## ZrCuGe in P4/nmm
MS2 results
V/N: 16.0 A^3/atom

## tetragonal Y2Sc3Ga2N7 in No. 107
PBEsol results
V/N: 11.9 A^3/atom

## hexagonal MgNi2Te3 in No. 182, biaxial ε_∥ = +1.6%, (0001) plane
HISS results
V/N: 20.7 A^3/atom

## cubic Ca6Zn2N in No. 225
PET-OMat-S (machine-learned potential) results
V/N: 27.8 A^3/atom

## Ni2Se3 in Cmcm
r2SCAN+rVV10 results
V/N: 20.3 A^3/atom

## TaVMoGa4 in I-4m2
PBEsol results
V/N: 14.9 A^3/atom

## orthorhombic In5AlP3Sb3 in No. 38
HSE06 results
V/N: 24.0 A^3/atom

## tetragonal AgCu2SbS4 in No. 121
PBEsol results
V/N: 20.3 A^3/atom

## tetragonal V4Ru3Co in No. 123
PBEsol results
V/N: 12.7 A^3/atom

## tetragonal Pb3MgS4 in No. 123, biaxial ε_∥ = +1%, (001) plane
r2SCAN results
V/N: 25.3 A^3/atom

## trigonal Fe2Ga2O5 in No. 164
rVV10 results
V/N: 11.4 A^3/atom

## Sn4Si9C in Cm
BEEF-vdW results
V/N: 22.2 A^3/atom

## hexagonal NaLaNiCuAs2 in No. 187, biaxial ε_∥ = +0.8%, (0001) plane
HSE06 results
V/N: 20.6 A^3/atom

## YLuN2 in P-3m1
MACE-MPA-0 (machine-learned potential) results
V/N: 14.1 A^3/atom

## tetragonal ZrNbNi2Si4 in No. 99
r2SCAN results
V/N: 14.4 A^3/atom

## hexagonal EuPd5 in No. 191
PBEsol results
V/N: 17.7 A^3/atom